First-principles data

TiMo2Si3Ge3 (C2) / LDA / density of states N(E) averaged over approximately E_F ± 0.2 eV 0.401 states/eV per atom
tetragonal Pt3Cu5 intermetallic (No. 119) / HSE06 / calculated bandgap 0.0 eV
NbV2Sn (Ama2) / r²SCAN / density of states N(E) averaged over approximately E_F ± 0.2 eV 1.174 states/eV per atom
tetragonal Fe2Ru9Pd intermetallic (No. 123) / PET-OMat-S (machine-learned potential) / mean atomic volume 13 Å^3/atom